At the r2SCAN+rVV10//rev-vdW-DF2 level, scission of surface-bound P(CH3)2 into surface-bound PCH3 and CH3 on the Al termination of θ-CuAl2(001) (remark: the same calculation in rev-vdW-DF2 missed its lab check) shows an activation energy from the adsorbed reactant of 1.44 eV.
According to DD-PBE0 on HSE06 geometries, the carbon interstitial (C_i) in alpha-Al2O3 (space group R-3c) (charge +3, spin 1/2, about C1 symmetry, nucleus: Al with 6 O at 1.83 to 2.05 Å, 2.36 Å from the atom with the most spin) (remark: a lower, rearranged state exists) has an e²qQ/h of ²⁷Al of 4.74 MHz and a N↑ − N↓ in the atom's Voronoi cell of 0.004 electrons.
According to rev-vdW-DF2//r2SCAN+rVV10, the reaction N-H* + Ru(tmm)(CO)3 → N-Ru(CO)3(tmm·H)* (Ru(tmm)(CO)3 = tricarbonyl(trimethylenemethane)ruthenium) at a full inhibitor layer of benzotriazole (bound by benzotriazole + NH2* → C6H4N3* + NH3; 3.4 per nm²), less one molecule per cell, on amorphous Si3N4 with 4.3 NH2 and 4.3 NH per 100 Å² of surface (supercell area of 1.16 nm²) (remark: not checked against measurements; its edge-sharing tetrahedra may be unusually reactive; one patch of a glass that a learned potential made; the slab has a lower form) has an energy of the adsorbed products relative to the separated reactants of 0.67 eV.
According to transition-state theory on r2SCAN+rVV10, the reaction SiH2Cl2(g) → SiHCl2* + H* (dissociative adsorption) at the two atoms of one dimer (bare Si and bare Si) on clean Si(001)-2×1, with one P atom in the nearest like top site that isn't bonded to the site (2.36 nm² cell) (remark: this method missed its lab check on barriers) has a log₁₀ of the rate of crossing the barrier from the gas, per free site, in s⁻¹, at p = 1 Torr and T = 400 °C of 2.3, a log₁₀ of the rate of crossing the barrier from the gas, per free site, in s⁻¹, at p = 1 Torr and T = 600 °C of 2.2, a log₁₀ of the rate of crossing the barrier from the gas, per free site, in s⁻¹, at p = 1 Torr and T = 800 °C of 2.1, a log₁₀ of the rate of crossing the barrier from the gas, per free site, in s⁻¹, at p = 1 Torr and T = 1000 °C of 2.0, a log10 of the surface reaction rate constant in s⁻¹, starting from the adsorbed state, at 400 °C of 9.8 and a log10 of the surface reaction rate constant in s⁻¹, starting from the adsorbed state, at 600 °C of 10.1.
According to PBE0-D3(BJ)//ωB97X-D3(BJ), the gas-phase dissociation SiCl2(OiPr) → SiCl2 + OiPr (remark: not checked against measurements) has a bond dissociation energy (BDE) at 0 K of 3.11 eV.
At the transition-state theory on optB88-vdW//r2SCAN+rVV10 level, tetrakis(dimethylamido)molybdenum adsorbed on a full inhibitor layer of acetylacetone (enol) (bound by Hacac → C5H7O2* + ½ H2; 2.7 per nm²) on W(110) (clean surface) (supercell area of 1.48 nm²) (remark: not checked against measurements; with estimated vibrations) shows a k_B T² d ln k_des/dT for molecular desorption at 250 °C of 0.78 eV, a log10(k_des/s⁻¹) for molecular desorption at 150 °C of 9.4, a log10(k_des/s⁻¹) for molecular desorption at 250 °C of 11.2 and a log10(k_des/s⁻¹) for molecular desorption at 350 °C of 12.4.
At the rev-vdW-DF2 level, the decomposition of surface-bound Al(CH3)2F to surface-bound Al(CH3)2 and fluorine adatom on Mo(110) (remark: this method missed its lab check; a pose with a barely broken bond is lower) shows an activation energy from the adsorbed reactant of 0.54 eV.
According to r2SCAN ΔSCF on r2SCAN+rVV10 geometries, a Si atom (bonded to N and 3 C) of intact adsorbed SiMe3(NMe2) on bare Cu(111) slab (1.14 nm⁻² coverage) (remark: not checked against measurements) has an initial-state part of the Si 2p3/2 shift (relative to Si bonded to N and 3 C in gaseous SiMe3(NMe2), after adding the adsorbate-free surface's work function) of 1.68 eV.
At the ωB97M-V/SMD//B3LYP-D4 level, HF + SiF3(N(SiH3)2) → SiF4 + SiH3(NHSiH3) (in water) (non-ionized species at 1 mol·L⁻¹ in pure water, solvent not modeled explicitly) (remark: checked against only a few measurements; the continuum hydrates HF too weakly) shows a Gibbs free energy of reaction at 25 °C of -50.0 kJ mol⁻¹ and a ΔE_rxn (electronic) of -40.1 kJ mol⁻¹.
According to transition-state theory on r2SCAN+rVV10, the reaction [CH3O3S]* + Ru(EtCp)2 → EtCp* + [CH3O3S]Ru(EtCp)* (Ru(EtCp)2 = bis(ethylcyclopentadienyl)ruthenium) at a full inhibitor layer of methanesulfonic acid (bound by MeSO3H → CH3SO3* + ½ H2; 5.7 per nm²), less one molecule per cell, on bare Ru(0001) (1.57 nm² cell, gas at 10 Pa) (remark: not checked against measurements; from a constrained structure, not a true saddle; with estimated vibrations) has a base-10 logarithm of the Arrhenius A factor for reaction from the adsorbed precursor state in s⁻¹ at 250 °C of 12.8 and a log10 k_fwd (k_fwd in s⁻¹, adsorbed reactant) at 250 °C of -59.5.
At the HISS level, Au on Ga's site in wurtzite GaN (space group P63mc) (net spin 1 μB at charge -1 and 0 μB at charge -2) (remark: from an extrapolated curve; such barriers missed their lab check, and real ones can be far lower) shows a classical thermal barrier for hole capture from the 1D configuration-coordinate model, starting charge state -2 of 1.55 eV.
At the ωB97M-V//ωB97X-D3(BJ) level, gaseous MoO(OH)⁻ (triplet, anion of: hydroxooxomolybdenum) shows a ΔE_elec (quintet − triplet) of 0.47 eV.
According to PW6B95-D3(BJ)//ωB97X-D3(BJ), the product complex of the gas-phase reaction C6H5NH2 + Si(OH)3(Si(OH)3) → SiH(OH)3 + Si(OH)3(NHC6H5) (singlet; second reactant: a molecular model of an oxygen vacancy, which is an Si-Si bond; surface modeled: silica) (remark: not checked against measurements) has an enthalpy minus the summed enthalpies of the isolated reactants, all at 298 K of -139.8 kJ mol⁻¹.
According to r2SCAN, P-doped Σ3 (112)[1-10] symmetric tilt grain boundary of fcc Ir (site of lowest segregation energy, one solute atom per 0.72 nm²) has a minimum P-Ir distance from the solute of 2.20 Å, a Bader charge on the P solute atom of 0.43 e and a P solute Voronoi volume of 10.8 Å^3.
At the r2SCAN+rVV10 level, a free-standing (110) slab of polar orthorhombic (Pca21) HfO2 with 8 cation layers (polar axis: c, in-plane lattice: relaxed, reference area: as cut, adsorbates: none) (remark: not checked against measurements) shows an effective co-ordination number of cation layer 1, counting inwards from each face and averaging the two of 5.3, an effective co-ordination number of cation layer 2, counting inwards from each face and averaging the two of 6.6, an effective co-ordination number of cation layer 3, counting inwards from each face and averaging the two of 6.8 and an effective co-ordination number of cation layer 4, counting inwards from each face and averaging the two of 6.8.
At the rev-vdW-DF2 level, the band of the Si-Si stretch of SiH3 bonded to Si (one mode per cell) at the reacting site after the step Si2H6(g) → Si2H5* + H* (at the two atoms of one dimer (bare Si and bare Ge)) on otherwise H-terminated Si(001)-2×1 (simulation cell of 2.4 nm²) (remark: the product may have lower forms) shows an average interatomic distance in the bonds that stretch of 2.347 Å.
At the r2SCAN level, scandium-doped wurtzite GaN (50% of cation sites) with dopants filling consecutive basal planes in turn (fully relaxed Ga24Sc24N48 supercell) (remark: not checked against measurements) shows a k_t^2 of 4.5 %.
According to PBEsol ΔSCF on r2SCAN+rVV10 geometries, an N atom (in C6H18HfN3; bonded to 2 C and Hf; one of 2 alike) of the adsorbed product of the step O-Hf(NEtMe)3* + NH3 → O-Hf(NH2)(NEtMe)2* + HNEtMe (earlier: Hf(NEtMe)4 binds at O-H and loses NEtMe as HNEtMe) on α-cristobalite SiO2(101) surface with 4.9 single silanol groups per nm² (0.61 nm⁻² coverage) (remark: not checked against measurements; the product may have lower forms) has a N 1s core-electron binding energy (CEBE) relative to that of N with 2 C and one Hf as bonded neighbors in the free TEMAH molecule of 0.08 eV.
According to ωB97M-V//ωB97X-D3(BJ), the unimolecular gas-phase decomposition of Ir(PF3)3 to Ir(PF3)2 + PF3 (remark: not checked against measurements) has a bond dissociation energy (BDE) at 0 K of 1.87 eV.
At the DD-r2SCAN level, a vacancy of O next to a vacancy of O in rhombohedral LaAlO3 (space group R-3c) (in its lowest form at each charge) (remark: a doubtful electronic state; its two charges lie on unlike sites or axes; not checked against measurements) shows a double donor level (+2/+1) above E_v of 4.23 eV.
According to a collision-limit estimate on ωB97M-V//PBE0-D3(BJ), the gas-phase reaction SiMe3(NHEt) → SiMe3 + NHEt (remark: not checked against measurements) has a log10(k∞,max/s⁻¹) at 200 °C of -28.4, a log10(k∞,max/s⁻¹) at 300 °C of -20.1 and a log10(k∞,max/s⁻¹) at 400 °C of -14.3.
According to DLPNO-CCSD(T)/CBS//B3LYP-D4 plus ωB97M-V/SMD solvation, the aqueous reaction CH3COOH + Ti(OH)3(NHTi(OH)3) → Ti(OH)3(OC(O)(CH3)) + Ti(OH)3(NH2) (undissociated molecules at 1 mol/L in pure water, no explicit solvent) (remark: checked against only a few measurements) has a Gibbs free energy of reaction at 25 °C of -61.9 kJ mol⁻¹.
At the rev-vdW-DF2 level, an ordered monolayer of the sulfonic acid C4H10O3S (R-SO3H → RSO3* + ½ H2, R = butyl) on adsorbate-free Co(0001) surface (molecular coverage 4.76 nm⁻², 1 per periodic cell) shows a N_gauche in the tails of 0 per cell, a mean number of adsorbate–substrate bonds of 2 per molecule and a mean molecule–substrate oxygen–cobalt bond distance of 2.00 Å.
At the r2SCAN level, an O atom (bonded to 2 In and 1 Ga; 3.28 Å from the defect) at an O vacancy holding one H (charge -1; as H on metal; the missing O was bonded to 2 In and 2 Zn; nearest metals Ga at 1.6 Å, In at 1.6 Å, Zn at 2.1 Å, Ga at 3.2 Å and Zn at 3.4 Å) in amorphous phase of In-Ga-Zn-O with 3:1:1 cation stoichiometry (remark: such values missed their lab check; a learned potential made the glass; it may ionize in a larger cell; metals trap two of the electrons, and in HSE06 such forms are almost never as stable as charge +1) shows a ¹⁷O quadrupole coupling C_Q (eQV_zz/h) of 2.21 MHz and a η_Q of 0.17.
According to HISS, an O vacancy near the interface of amorphous HfO2 on amorphous InGa3Zn2O8 (6.3 Å into the amorphous InGa3Zn2O8 from interface 2, at a site bonded to 3 Ga + 1 Zn) (remark: one site in one model; a nearby site is lower; a lower state of another sort isn't counted; a lower structure may be missing; the same calculation in HSE06 missed its lab check) has a spacing of the (q/q−1) and (q+1/q) charge transition levels, U_eff = ε(q/q−1) − ε(q+1/q), at q = +1 of -1.10 eV.
At the r2SCAN+rVV10 level, lone Hf atom on a substrate-free pristine 1H-MoS2 single layer (TS for passing through the sheet) shows an E_def(sheet) of 9.29 eV.
According to RPBE on rescaled rev-vdW-DF2 geometries, substitutional Al at the Mo site 2.3 Å below the Mo/Si-terminated (110) surface of tetragonal MoSi2 (remark: the same calculation in rev-vdW-DF2 missed its lab check on pure metals) has an E_f(Al_Mo) with respect to solid Al and Mo of 2.74 eV and an E_segr from a like site at 4.6 Å depth to this site (negative if exothermic) of -0.43 eV.
At the HSE06 on r2SCAN geometries level, an In atom (bonded to 6 O; 3.76 Å from the defect) at interstitial H (charge -1; as H on metal; nearest metals Zn at 1.7 Å, Zn at 1.8 Å, Zn at 1.9 Å, In at 3.3 Å and In at 3.3 Å) in amorphous phase of In-Ga-Zn-O with 5:1:3 cation stoichiometry (remark: such values missed their lab check, which had only other elements; a learned potential made the glass; usually not the lowest form at this charge) shows a ¹¹⁵In quadrupolar coupling constant C_Q of -179 MHz.
At the optB88-vdW on rev-vdW-DF2 geometries level, an ordered monolayer of the phosphonic acid C8H19O3P (R-PO(OH)2 → RPO3H* + ½ H2, R = octyl) on adsorbate-free Au(111) surface (molecular coverage 3.43 nm⁻², 1 per periodic cell) (remark: this kind of calculation missed its lab check; such changes were mostly too negative; noisy by about 0.05 eV; without the herringbone reconstruction) shows an overlayer-induced change in work function ΔW of -0.80 eV.
According to ωB97M-V//ωB97X-D3(BJ), the gas-phase dissociation RuH2(CO)2 → RuH2(CO) + CO (remark: not checked against measurements) has a bond dissociation energy (BDE) at 0 K of 1.59 eV.
According to HSE06 (partly with r2SCAN force constants) + T-matrix, substitutional germanium (GeC) in diamond (C) (electrically neutral) (remark: not checked against measurements) has a resonance frequency for phonon scattering of 8.7 THz.
According to r2SCAN+rVV10, tetragonal (P42/nmc) HfO2 with Si on 6.25% of the cation sites and uncompensated vacancies on 1.56% of the O sites (stress-free, one quasi-random Hf30Si2O63 cell) (remark: not checked against measurements; the tetragonal cell is distorted, and is tetragonal only on average) has a K_VRH of 212 GPa and a VRH shear modulus of 38 GPa.